DFT results

1. chlorinated monoclinic HfO2(-111), with 9.2 Cl per nm², reaction Hf* + Cl* + HNMe2(g) → Hf(NMe2)* + HCl(g) at a top Hf atom (originally bonded to 4 O and 3 Cl), 1.31 nm² cell: r2SCAN+rVV10 (remark: not checked against measurements; includes the strain of a crowded layer; may include a rearrangement of the surface) energy of reaction for ligand uptake 0.49 eV
2. surface-fluorinated monoclinic ZrO2(-111) (F coverage: 18.0 atoms/nm²), reaction Zr(HCOO)* + F* + HCOOH(g) → Zr(HCOO)2* + HF(g) at a top Zr atom (originally bonded to already come out onto the surface, 6.4 Å from its site, and has 6 F), on a reconstructed surface, cell area 1.33 nm²: rev-vdW-DF2//r2SCAN+rVV10 (remark: not checked against measurements; includes a rearrangement of the surface; the surface has many rebuilt forms, and lower ones may exist; the surface is metastable, as it has a lower form) energy of reaction for ligand uptake -0.26 eV
3. fluorinated wurtzite ZnO(10-10), with 11.9 F per nm², reaction Zn* + NH3(g) → Zn(NH3)* at a top Zn atom (originally bonded to 4 F and 1 O), 1.34 nm² cell: r2SCAN+rVV10 (remark: not checked against measurements; the surface is metastable, as it has a lower form) energy of reaction for ligand uptake -1.15 eV
4. MgCl2(10-14), reaction Mg* + THF(g) → Mg(THF)* at a top Mg atom (originally bonded to 5 Cl), surface area of 1.56 nm² per cell: rev-vdW-DF2//r2SCAN+rVV10 (remark: not checked against measurements) energy of reaction for ligand uptake -1.07 eV
5. amorphous Al2O3 (7.2 F nm⁻²), reaction Al(acac)* + F* + Hacac(g) → Al(acac)2* + HF(g) at a top Al atom (originally bonded to 2 O and 2 F), surface area of 1.11 nm² per cell: r2SCAN+rVV10 (remark: not checked against measurements; crowded by its periodic images; one patch of a glass that a learned potential made; the surface is metastable, as it has a lower form) energy of reaction for ligand uptake -0.10 eV
6. pristine β-Ga2O3(010), reaction Ga* + CH3SH(g) → Ga(SCH3)* + H* (on O) at a top Ga atom (originally bonded to 3 O), surface area of 1.37 nm² per cell: ωB97M-V//r2SCAN+rVV10 (remark: not checked against measurements; the surface is metastable, as it has a lower form) energy of reaction for ligand uptake -3.24 eV
7. ScF3(100) at its fivefold site, reaction Sc* + pyridine(g) → Sc(py)* (py = pyridine) at a top Sc atom (originally bonded to 5 F), 1.62 nm² cell: ωB97M-V//r2SCAN+rVV10 (remark: not checked against measurements) energy of reaction for ligand uptake -1.85 eV
8. SnF4(001), reaction Sn* + F* + SiH4(g) → SnH* + SiH3F(g) at a top Sn atom (originally bonded to 6 F), 1.65 nm² cell: rev-vdW-DF2//r2SCAN+rVV10 (remark: not checked against measurements; a state may be metastable) energy of reaction for ligand uptake -1.02 eV
9. fluorinated bixbyite Y2O3(111), with 3.1 F per nm², reaction Y(acac)2* + F* + Sn(acac)2(g) → Y(acac)3* + SnF(acac)(g) at a top Y atom (originally bonded to 3 O and 3 F), 1.94 nm² cell: rev-vdW-DF2//r2SCAN+rVV10 (remark: not checked against measurements; a state may be metastable) energy of reaction for ligand uptake 0.44 eV
10. AlOF (amorphous), reaction AlH2* + F* + SiH4(g) → AlH3* + SiH3F(g) at a top Al atom (originally bonded to 4 F and 2 O), on a reconstructed surface, cell area 1.39 nm²: RPBE//r2SCAN+rVV10 (remark: not checked against measurements; a state may be metastable; one site of one small amorphous model) energy of reaction for ligand uptake 1.88 eV
11. CoCl2(10-14), reaction CoI* + Cl* + HI(g) → CoI2* + HCl(g) at a top Co atom (originally bonded to 5 Cl), surface area of 1.49 nm² per cell: RPBE//r2SCAN+rVV10 (remark: not checked against measurements) energy of reaction for ligand uptake -0.05 eV
12. five-coordinate site of α-AlF3(01-12), reaction Al* + NH3(g) → Al(NH3)* at a top Al atom (originally bonded to 5 F), surface area of 1.92 nm² per cell: r2SCAN+rVV10 (remark: not checked against measurements) energy of reaction for ligand uptake -2.50 eV
13. β-ZrF4(-111), reaction Zr* + F* + SiBr4(g) → ZrBr* + SiFBr3(g) at a top Zr atom (originally bonded to 6 F), 1.80 nm² cell: rev-vdW-DF2//r2SCAN+rVV10 (remark: not checked against measurements) energy of reaction for ligand uptake -0.18 eV
14. LiF(100), reaction Li* + F* + SiI4(g) → LiI* + SiFI3(g) at a top Li atom (originally bonded to 5 F), surface area of 1.18 nm² per cell: r2SCAN+rVV10 (remark: not checked against measurements) energy of reaction for ligand uptake -0.09 eV
15. GaF3 (amorphous), reaction Ga* + F* + CH4(g) → Ga(CH3)* + HF(g) at a top Ga atom (originally bonded to 5 F), surface area of 1.39 nm² per cell: RPBE//r2SCAN+rVV10 (remark: not checked against measurements; one site of one small amorphous model) energy of reaction for ligand uptake 0.31 eV
16. HfF4 (amorphous), reaction HfH* + F* + SiH4(g) → HfH2* + SiH3F(g) at a top Hf atom (originally bonded to 6 F), surface area of 1.39 nm² per cell: rev-vdW-DF2//r2SCAN+rVV10 (remark: not checked against measurements; one site of one small amorphous model) energy of reaction for ligand uptake 0.54 eV
17. α-cristobalite SiO2(101) slab with a surface concentration of 4.9 F atoms per nm², reaction Si* + F* + Hdmae(g) → Si(dmae)* + HF(g) (dmae = 2-dimethylaminoethoxide) at a top Si atom (originally bonded to 3 O and 1 F), surface area of 1.63 nm² per cell: RPBE//r2SCAN+rVV10 (remark: not checked against measurements) energy of reaction for ligand uptake 0.94 eV
18. InF3(01-12), reaction In* + F* + H2(g) → InH* + HF(g) at a top In atom (originally bonded to 6 F), surface area of 1.17 nm² per cell: rev-vdW-DF2//r2SCAN+rVV10 (remark: not checked against measurements; a state may be metastable) energy of reaction for ligand uptake 1.12 eV
19. LaF3(0001), reaction La(CO)* + CO(g) → La(CO)2* at a top La atom (originally bonded to 9 F), surface area of 1.33 nm² per cell: rev-vdW-DF2//r2SCAN+rVV10 (remark: not checked against measurements; a state may be metastable) energy of reaction for ligand uptake 2.39 eV
20. CaF2(111), reaction Ca* + F* + SiBr4(g) → CaBr* + SiFBr3(g) at a top Ca atom (originally bonded to 7 F), surface area of 1.52 nm² per cell: ωB97M-V//r2SCAN+rVV10 (remark: not checked against measurements) energy of reaction for ligand uptake -0.81 eV
21. LaCl3(10-10), reaction La(CO)* + CO(g) → La(CO)2* at a top La atom (originally bonded to 8 Cl), 1.96 nm² cell: RPBE//r2SCAN+rVV10 (remark: not checked against measurements; a state may be metastable) energy of reaction for ligand uptake 0.26 eV
22. fluorinated rutile SnO2(110), with 9.3 F per nm², reaction Sn(acac)3* + F* + Hacac(g) → Sn(acac)4* + HF(g) at a top Sn atom (originally bonded to 5 O and 1 F), 1.29 nm² cell: rev-vdW-DF2//r2SCAN+rVV10 (remark: not checked against measurements; a state may be metastable; crowded by its periodic images; sensitive to the slab's thickness) energy of reaction for ligand uptake 0.96 eV
23. MgF2(110), reaction Mg* + pyridine(g) → Mg(py)* (py = pyridine) at a top Mg atom (originally bonded to 5 F), 1.58 nm² cell: r2SCAN+rVV10 (remark: not checked against measurements) energy of reaction for ligand uptake -1.52 eV
24. bare (100) facet of MgO, reaction MgCl2(PMe3)* + PMe3(g) → MgCl2(PMe3)2* at a top Mg atom (originally bonded to 5 O), surface area of 1.41 nm² per cell: r2SCAN+rVV10 (remark: not checked against measurements; a state may be metastable) energy of reaction for ligand uptake -0.58 eV
25. β-ZrF4(100) bearing one additional ZrF4 unit, reaction ZrCl3* + F* + SiCl4(g) → ZrCl4* + SiFCl3(g) at the added Zr atom (originally bonded to 6 F), surface area of 1.54 nm² per cell: RPBE//r2SCAN+rVV10 (remark: not checked against measurements; a state may be metastable) energy of reaction for ligand uptake -0.50 eV